{"formula": "rutile SnO2", "sg": "P42/mnm", "case": "Ca on Sn's site, charge +1, spin 3/2, about Cs symmetry, nucleus: Sn with 6 O at 2.00 to 2.11 Å, 2.09 Å from the atom with the most spin", "xc": "DD-PBE0 on HSE06 geometries", "remark": "the ground state is unsure; the isotropic part lacks core polarization", "a_iso(¹¹⁹Sn) [MHz]": 112, "¹¹⁹Sn dipolar hyperfine coupling T (A∥ = a_iso + 2T) [MHz]": -0.46}